Computed values

LDA run on Mo3Al2C (P4132), Hg substituting for Al, 1 in 8 finished: DOS within ~0.4 eV of EF = 0.639 states/eV per atom
PET-OMat-S (machine-learned potential) run on CoNi₃Mn₄ (Im3̄m) finished: bulk elastic modulus = 164 GPa